Computed values

With one-shot HSE06 on r²SCAN+rVV10 orbitals and geometries, we obtain for a slab model of the orthorhombic Pbcn ZrO2 (100) surface (free-standing, 6 cation layers) (H2O adsorbed on both surfaces at 2 per 29 Å² each, indexed to lattice parameters 5.0, 5.6 and 5.2 Å) (remark: not checked against measurements; the Pbcn crystal isn't quite a minimum; sensitive to the arrangement of H; the k-mesh can miss a band edge) an ionisation potential averaged over the two faces of 6.90 eV, a mean electron affinity of the two faces of 0.76 eV and a calculated bandgap (counting any surface states) of 6.15 eV.
With r²SCAN ΔSCF on r²SCAN+rVV10 geometries, we obtain for a C atom (in C12H15HfO; bonded to H, 2 C and Hf; one of 8 alike) of the adsorbed product of the step O-Hf(MeCp)2(OMe)* + H2O → O-Hf(MeCp)2(OH)* + MeOH (earlier: Hf(MeCp)2Me(OMe) binds at O-H and loses Me as CH4) on α-cristobalite SiO2(101) with 4.9 single silanols per nm² (coverage 0.61 per nm²) (remark: not checked against measurements; the product may have lower forms) a core-level C 1s binding-energy shift (relative to C bonded to H, 2 C and Hf in gaseous Hf(MeCp)2Me(OMe), 1.42, 1.42 and 2.50 Å from its heavy neighbours) of 0.47 eV, an initial-state part of the C 1s shift (relative to C bonded to H, 2 C and Hf in gaseous Hf(MeCp)2Me(OMe), 1.42, 1.42 and 2.50 Å from its heavy neighbours) of 0.98 eV and a final-state (screening) part of the C 1s shift (relative to C bonded to H, 2 C and Hf in gaseous Hf(MeCp)2Me(OMe), 1.42, 1.42 and 2.50 Å from its heavy neighbours) of -0.51 eV.